Simulation summary

Cl at the [001] Σ13 (320) symmetric tilt grain boundary in fcc Cu, solute coverage of one atom per 0.69 nm² by r²SCAN (remark: not checked against measurements) → E_seg^FS (substitutional site in bulk Cu → as-cleaved surface site, negative = bound) -3.64 eV